Computed values

Within r²SCAN+rVV10, Na₃Cr₂TiTe₆ [C2/m, no. 12] is found to have a ⟨μ_spin(Cr)⟩ including induced moments of 3 Bohr magnetons and a ⟨μ_spin(Ti)⟩ including induced moments of 1 Bohr magnetons. Mo(PO₄)F [C2/m, no. 12] was studied in r²SCAN+U (remark: Some of its fitted couplings may be false, so none of these values can be relied on), where its ⟨μ_spin(Mo)⟩ including induced moments equals 2 Bohr magnetons. Within r²SCAN, Ba2MnSe2F2 [P-4m2] is found to have a ⟨μ_spin(Mn)⟩ including induced moments of 4.88 Bohr magnetons. YCo₂RhB₂ [Cmmm, no. 65] was studied in r²SCAN, where its ⟨μ_spin(Co)⟩ including induced moments equals 0.47 Bohr magnetons. Within r²SCAN, GdLuO₃ [Pnma, no. 62] is found to have a ⟨μ_spin(Gd)⟩ including induced moments of 7 Bohr magnetons. Within r²SCAN+U, CrZrTaO₆ [P4₂nm, no. 102] is found to have a ⟨μ_spin(Cr)⟩ including induced moments of 3 Bohr magnetons. Ti₃SeCl₇ [P3, no. 143] was studied in r²SCAN+U+rVV10, where its ⟨μ_spin(Ti)⟩ including induced moments equals 1 Bohr magnetons. Within r²SCAN+rVV10, Rb₃PtO₂ [Pnnm, no. 58] is found to have a ⟨μ_spin(Pt)⟩ including induced moments of 1 Bohr magnetons. Ag3ZrF8 [Pm-3m] was studied in r²SCAN, where its ⟨μ_spin(Ag)⟩ including induced moments equals 0.33 Bohr magnetons. Within r²SCAN, Cs3Rb2IrO6 [C2/m] is found to have a ⟨μ_spin(Ir)⟩ including induced moments of 1.97 Bohr magnetons. Within r²SCAN, RbK₂CeF₈ [I4̄m2, no. 119] is found to have a ⟨μ_spin(F)⟩ including induced moments of 0.13 Bohr magnetons. Within r²SCAN, Na₃Ca₂PdO₆ [C2/m, no. 12] is found to have a ⟨μ_spin(Pd)⟩ including induced moments of 1 Bohr magnetons. Within r²SCAN, MnV₂Se₄ [C2/m, no. 12] is found to have a ⟨μ_spin(Mn)⟩ including induced moments of 4.8 Bohr magnetons and a ⟨μ_spin(V)⟩ including induced moments of 2.1 Bohr magnetons. Within r²SCAN+U, Nb₃Mo(PO₄)₆ [R3, no. 146] is found to have a ⟨μ_spin(Mo)⟩ including induced moments of 3 Bohr magnetons. ZnRhF₇ [Imma, no. 74] was studied in r²SCAN, where its ⟨μ_spin(Rh)⟩ including induced moments equals 2 Bohr magnetons. Within r²SCAN, MoNi₄Pd [F4̄3m, no. 216] is found to have a ⟨μ_spin(Ni)⟩ including induced moments of 0.27 Bohr magnetons. Fe2ScF9 [P-3m1] was studied in r²SCAN+U, where its ⟨μ_spin(Fe)⟩ including induced moments equals 5 Bohr magnetons. Within r²SCAN+U, K2RaMnV2O8 [P-3m1] is found to have a ⟨μ_spin(Mn)⟩ including induced moments of 5 Bohr magnetons. Within r²SCAN, inverse spinel nickel manganite [Imma, no. 74] is found to have a ⟨μ_spin(Ni)⟩ including induced moments of 1.89 Bohr magnetons. Within r²SCAN+U, Fe2P2O7 [P-1] is found to have a ⟨μ_spin(Fe)⟩ including induced moments of 4 Bohr magnetons. Ba₃Ho₂Cu₂PtO₁₀ [C2/m, no. 12] was studied in r²SCAN+U, where its ⟨μ_spin(Cu)⟩ including induced moments equals 1 Bohr magnetons. Cs₂CaMnI₆ [P3̄m1, no. 164] was studied in r²SCAN+U+rVV10, where its ⟨μ_spin(Mn)⟩ including induced moments equals 5 Bohr magnetons. Within r²SCAN+U, Bi₂FeTiO₆ [C2/c, no. 15] is found to have a ⟨μ_spin(Fe)⟩ including induced moments of 4 Bohr magnetons. Pb₂ReF₈ [P1̄, no. 2] was studied in r²SCAN+rVV10, where its ⟨μ_spin(Re)⟩ including induced moments equals 3 Bohr magnetons.